DFT (PBEsol) predicts that InLiAg2Br2Cl4 [#1] has a ΔHf of -1.0 eV per atom. PET-OMAD-S (machine-learned potential) gives VSn [R-3m] a ΔHf of 0.2 eV per atom. DFT (r2SCAN) predicts that Al2SrTe4 [#66] has a ΔHf of -1.0 eV per atom. RPA@r2SCAN predicts that YInH6 [R-3m] has a ΔHf of 0.2 eV per atom.